CuGeSiP3 in Cm | r2SCAN meta-GGA | average linear coefficient of thermal expansion (CTE) at 100 K 1.8 10⁻⁶/K | average linear coefficient of thermal expansion (CTE) at 200 K 4.8 10⁻⁶/K | average linear coefficient of thermal expansion (CTE) at 300 K 6.2 10⁻⁶/K | average linear coefficient of thermal expansion (CTE) at 400 K 6.8 10⁻⁶/K | average linear coefficient of thermal expansion (CTE) at 500 K 7.1 10⁻⁶/K | average linear coefficient of thermal expansion (CTE) at 700 K 7.4 10⁻⁶/K
beta-gallium monoselenide in P6_3/mmc, No. 194 | r²SCAN+rVV10 | average linear coefficient of thermal expansion (CTE) at 100 K 6.6 10⁻⁶/K | average linear coefficient of thermal expansion (CTE) at 200 K 9.0 10⁻⁶/K | average linear coefficient of thermal expansion (CTE) at 300 K 9.7 10⁻⁶/K | average linear coefficient of thermal expansion (CTE) at 400 K 9.9 10⁻⁶/K | average linear coefficient of thermal expansion (CTE) at 500 K 10.0 10⁻⁶/K | average linear coefficient of thermal expansion (CTE) at 700 K 10.1 10⁻⁶/K [measured: GaSe (phase not stated): linear thermal expansion coefficient = 10.8 10⁻⁶/K (single crystal, 300 K)]
ordered Hg0.5Cd0.5Te in P-4m2, No. 115 | r²SCAN+rVV10 | average linear coefficient of thermal expansion (CTE) at 100 K 1.8 10⁻⁶/K | average linear coefficient of thermal expansion (CTE) at 200 K 3.5 10⁻⁶/K | average linear coefficient of thermal expansion (CTE) at 300 K 3.9 10⁻⁶/K | average linear coefficient of thermal expansion (CTE) at 400 K 4.1 10⁻⁶/K | average linear coefficient of thermal expansion (CTE) at 500 K 4.1 10⁻⁶/K | average linear coefficient of thermal expansion (CTE) at 700 K 4.2 10⁻⁶/K
Pd3TlH in Pm-3m | r2SCAN meta-GGA | average linear coefficient of thermal expansion (CTE) at 100 K 15.9 10⁻⁶/K | average linear coefficient of thermal expansion (CTE) at 200 K 22.0 10⁻⁶/K | average linear coefficient of thermal expansion (CTE) at 300 K 25.0 10⁻⁶/K | average linear coefficient of thermal expansion (CTE) at 400 K 26.0 10⁻⁶/K | average linear coefficient of thermal expansion (CTE) at 500 K 26.0 10⁻⁶/K | average linear coefficient of thermal expansion (CTE) at 700 K 27.0 10⁻⁶/K